- Ge<sub>4</sub>SeSn<sub>4</sub>Te<sub>7</sub> (P1, no. 1): B1WC calculated widest gap near the Fermi level 0.857 eV, calculated gap between filled and empty levels 0.857 eV
- Nb-Pt-Cu compound NbPtCu (P-6m2, no. 187): r2SCAN calculated band gap 0.00 eV
- yttrium vanadium oxide YVO<sub>4</sub> (I4<sub>1</sub>/amd, no. 141), W<sub>Y</sub> center, site fraction 1/6: MS-PBEl (remark: doubtful: it includes the strain energy of another functional's geometry) substitution energy 8.99 eV
- AsMoP (P1, no. 1): r2SCAN volume 15.9 Å³/atom
- ordered Ta<sub>0.5</sub>Nb<sub>0.5</sub>Mo(010) surface (Cmm2, no. 35), film thickness 4.6 Å: r2SCAN+SOC (remark: doubtful: it includes the strain energy of another functional's geometry) surface energy 2.71 J/m2
- lanthanum palladium arsenide La<sub>2</sub>PdAs<sub>2</sub> (P6<sub>3</sub>/mmc, no. 194), Pt<sub>Pd</sub> center, site fraction 1/6: r2SCAN+rVV10 substitution energy -0.15 eV
- As<sub>3</sub>In<sub>6</sub>P<sub>2</sub>Sb (P1, no. 1), Sb<sub>As</sub><sup>0</sup> center (site 1 of 3), 24-atom supercell, referenced to the pure elements: r2SCAN defect formation energy 0.51 eV
- B2 NiAl (Pm-3m), Mn substituting for Ni, 1 in 16: PBEsol density of states within about 0.4 eV of the Fermi level 0.498 states/eV per atom
- ZrSSe (Pmn21), sheet, 5 layers: r2SCAN+D3(BJ) calculated smallest direct gap 0.948 eV
- In5Ga3Te4Se4 (Pm): HSE03 calculated widest gap near the Fermi level 0.865 eV, calculated gap between filled and empty levels 0.865 eV
- Ca-Mg-Ga compound Ca<sub>4</sub>MgGa<sub>3</sub> (P4/mmm, no. 123), Ge<sub>Ga</sub> center (site 1 of 3), site fraction 1/12: HSE06 substitution energy -0.25 eV
- lanthanum silver silicide La<sub>2</sub>AgSi (P2<sub>1</sub>/m, no. 11), (010)-oriented surface, film thickness 6.6 Å: r2SCAN+rVV10 work function 2.90 eV
- cadmium rhodium zinc germanide CdRh<sub>4</sub>Zn<sub>2</sub>Ge (P4/mmm, no. 123): HSE06 volume 14.1 Å³/atom
- HfPtS<sub>2</sub>Se<sub>4</sub>Sn (Cm, no. 8): r2SCAN+D3(BJ) mean distance from Sn to its 6 nearest neighbours 2.650 Å, mean distance from Hf to its 6 nearest neighbours 2.625 Å
- hafnium manganese arsenide HfMn<sub>4</sub>As<sub>2</sub> (P4<sub>2</sub>/mnm, no. 136), (001)-oriented surface, film thickness 9.4 Å: HSE06 (remark: doubtful: it includes the strain energy of another functional's geometry) surface energy 0.20 J/m2
- Pd-Zn-Bi compound Pd<sub>6</sub>ZnBi (P4/mmm, no. 123), Mg<sub>Bi</sub> center, site fraction 1/4: PBEsol density of states within about 0.4 eV of the Fermi level 0.740 states/eV per atom